Simulation summary

CaP2Pd2 (P2/m), Ba_{Ca} defect, 1 in 6 by DFT (r2SCAN) => density of states within about 0.4 eV of the Fermi level 0.332 states/eV per atom
H2HfSe (R3m), V_{Hf}^0 defect, 32-atom cell by N12 => computed gap between filled and empty levels 0.000 eV
Al2Au6Cu(0 0 1) slab (Fmmm), 18.6 Å film by vdW-DF2 => work function 4.7 eV
Ni6ScSi6 (P6/mmm) by hybrid DFT (HSE06) => bulk modulus 185 GPa
AcCl4K (Fd-3m) by DFT-PBEsol => volume 30 Å³ per atom
CaGa2Ni(0 0 1) slab (Cmcm), 17.2 Å film by r²SCAN+rVV10 => work function 4.2 eV
Mg5Pd6Sn (P2/m), Zn_{Pd} defect (next to 7 Mg, 6 Pd and 1 Sn), 1 in 12 by DFT (r2SCAN) => substitution energy 1.2 eV
CoPtZn2 (Fm-3m), Ga_{Zn} defect, 1 in 16 by hybrid DFT (HSE06) (remark: doubtful: it includes the strain energy of another functional's geometry) => substitution energy -0.8 eV
Fe4MnV5 (P4/mmm) by SevenNet-0 (machine-learned potential) => volume 12 Å³ per atom
C49 Si2Zr by DFT (r2SCAN) => density of states within about 0.4 eV of the Fermi level 0.231 states/eV per atom
Cd4Mg2S5Se (Cm), Mg_{i}^0 defect, 36-atom cell by DFT (r2SCAN) (remark: doubtful) => net spin moment of the cell 0.249 μB, largest spin moment on one atom 0.072 μB
ordered Ge2.5Si4.5C (Pm), V_{Si}^0 defect (site 8 of 9), 32-atom cell, from the pure elements by DFT-PBEsol => formation energy 1.4 eV
Cu2HfSe2Te (C2/m), (110) surface, 11.5 Å film by hybrid DFT (HSE06) => ionization energy 5.9 eV
Rh2Si (Pnma), Sn_{Si} defect, 1 in 8 by hybrid DFT (HSE06) => density of states within about 0.4 eV of the Fermi level 0.475 states/eV per atom
Mg3O2S3SeTe2Zn5 (Pmm2) by DFT-PBEsol => formation energy -1.0 eV per atom
AuPdPt4 (P4/mmm), Pt_{Pd}^0 defect, 24-atom cell, from the pure elements by PET-MAD-S 1.6 (machine-learned potential) => formation energy 0.0 eV
ordered Hf0.25Zr0.75TiN (Pm) by PBEsol+DMFT => largest lasting moment of a d shell in the paramagnet 0.103 μB, largest instantaneous moment of a d shell 1.542 μB
ordered Ge0.6Si0.4 (I4_1/amd), Ge_{i}^0 defect, 30-atom cell, Ge-rich by hybrid DFT (HSE06) (remark: doubtful: it includes the strain energy of another functional's geometry) => formation energy 4.0 eV
tetragonal NbO4Y(0 0 1) slab (I4_1/a), 5.4 Å film by SCAN+rVV10 (remark: doubtful: it includes the strain energy of another functional's geometry) => surface energy 1.1 J/m²
Ba7CaSr4 (P-3m1) by PET-MAD-S 1.6 (machine-learned potential) (remark: without LO-TO splitting) => highest zone-center phonon 104 cm⁻¹
Zn3Zr (Pm-3m), Zn_{Zr}^0 defect, 32-atom cell, Zr-rich by DFT-PBEsol => formation energy 2.2 eV
Co7CuTa3Ti (P3m1) by DFT-PBEsol => density of states within about 0.4 eV of the Fermi level 1.335 states/eV per atom, spin polarisation near the Fermi level -8.74 %, largest spin moment on one atom 0.827 μB
GaRh2Sc4(0001) slab (R-3m), 7.3 Å film by hybrid DFT (HSE06) => computed band gap 0.0 eV
W2S5O (C2/m) by DFT-PBEsol => shear modulus (Hill average) 14.46 GPa, Young's modulus (Hill average) 37.35 GPa, Poisson's ratio (Hill average) 0.291, longitudinal speed of sound in a polycrystal 3.348 km/s, transverse speed of sound in a polycrystal 1.817 km/s, elastic Debye temperature 204.3 K